Simulation summary

r2SCAN+rVV10 predicts that the etch step (*Si)SiF3 + HF(g) → *SiH + SiF4(g) (HF breaking the last Si-Si back bond; once the site has reacted with 2 F2; Ge in place of one of the site's Si neighbours) on Si(100)-(2×1), with one F on each dimer atom (1.18 nm² cell) has a length of the newly formed Si-H bond in the product of 1.48 Å.